| Compound | Symmetry | Theory | Result |
|---|---|---|---|
| BaMgBi3 | Pbcm | r2SCAN+rVV10 | mean Bader atomic volume of barium 29.0 Å^3; mean Bader atomic volume of magnesium 8.1 Å^3; mean Bader atomic volume of bismuth 43.2 Å^3 |
| Ag2HgSiSe3S | Cm | r2SCAN+rVV10 | hole effective mass along b 0.59 m₀; hole effective mass at 14 degrees from the crystallographic a direction 0.70 m₀; hole effective mass at 14° from the normal to the ab plane 3.1 m₀ |